First-principles data

DFT (r2SCAN) predicts that ZnLaGeO (P4/nmm) has a bare plasma frequency ω_pl of 3.92 eV, a √⟨v_F²⟩ of 6.14 ×10⁵ m/s, a resistivity–mean free path product (ρλ) of 20.8 ×10⁻¹⁶ Ω m², a lowest free-carrier plasma energy of 1.09 eV, a plasma frequency along the direction where it is highest of 4.74 eV and a ρ_0λ along the best axis of 14.4 ×10⁻¹⁶ Ω m².
DFT (r2SCAN) predicts that W2Rh9Cu (P4/mmm) has a bare plasma frequency ω_pl of 5.01 eV, a √⟨v_F²⟩ of 4.65 ×10⁵ m/s, a resistivity–mean free path product (ρλ) of 9.52 ×10⁻¹⁶ Ω m², a lowest free-carrier plasma energy of 3.84 eV, a plasma frequency along the direction where it is highest of 5.51 eV and a ρ_0λ along the best axis of 7.91 ×10⁻¹⁶ Ω m².